Computed values

amorphous Si3N4 surface with 4.3 NH2 and 4.3 NH groups per nm², surface N atom (bonded to H and Si, and to C of the adsorbate; 0.4 Å below the adsorbate-free surface's top heavy atom) beside reacted CO (inserted into a surface Si-N bond), coverage 0.86 per nm²
functional: HSE06 ΔSCF on r²SCAN+rVV10 geometries
remark: its lab check passed, but had no case like this; one small patch, and a learned potential made the glass; the surface is metastable, as it has a lower form; other products may be lower
N 1s binding energy (referenced to the vacuum level of the adsorbate-free surface, calibrated to one measured line): 402.74 eV
N 1s CLS relative to the substrate component: 1.67 eV

a-SiO2 with CH3 bonded to surface Si at 4.1 groups/nm², N atom (in a molecule with no bond to the surface; bonded to 2 N) of intact adsorbed benzotriazole, coverage 0.69 per nm²
functional: HSE06 ΔSCF on r²SCAN+rVV10 geometries
remark: its lab check passed, but had no case like this; one small patch, and a learned potential made the glass
N 1s binding energy (referenced to the vacuum level of the adsorbate-free surface, calibrated to one measured line): 405.01 eV